We ran r2SCAN ΔSCF on r2SCAN+rVV10 geometries on a surface Cu atom (bonded to 9 Cu, and to Cl of the adsorbate; level with the adsorbate-free surface's top heavy atom; one of 3 alike) beside the adsorbed product of the step SiH2Cl2 → SiH2Cl* + Cl* on clean Cu(111) (at a coverage of 1.14/nm²) (remark: its lab check passed, but had no case like this; the product may have lower forms) and found that its Cu 2p3/2 XPS peak position on a Fermi-referenced binding-energy scale calibrated with one measured line is 932.60 eV, its Cu 2p3/2 BE shift from the substrate signal is -0.21 eV, its Cu 2p3/2 core-level shift excluding final-state screening, relative to the same line of the substrate is -0.35 eV and its final-state term of ΔE_B(Cu 2p3/2) relative to the substrate peak is 0.14 eV.